DFT results

With r2SCAN, we obtain for orthorhombic IrTaGe (Pnma, #62) a crystal density of 15.94 g/cc, an average nearest-neighbour interatomic distance of 2.520 Å, an a of 6.452 Å, a unit cell dimension b of 3.884 Å, a c-axis length of 7.415 Å and a mean separation ⟨d⟩ between iridium and its 4 closest neighbors of 2.473 Å.